First-principles data

With r²SCAN molecular dynamics, we obtain for the recoil ejection of I from the surface of (111) face of silicon with I at a coverage of 5.2 nm⁻² substituting for H in an original termination of one H per outermost atom (3.7 eV I recoil perpendicular to and away from the surface, outermost site, 1 I–Si surface bond, cell area 1.15 nm², 0 K, one run) an upward displacement of the I atom at 22.79 fs of 0.52 Å, an upward displacement of the I atom at 49.19 fs of 1.04 Å, an upward displacement of the I atom at 79.99 fs of 1.51 Å, an upward displacement of the I atom at 123.99 fs of 2.01 Å and an upward displacement of the I atom at 183.39 fs of 2.51 Å.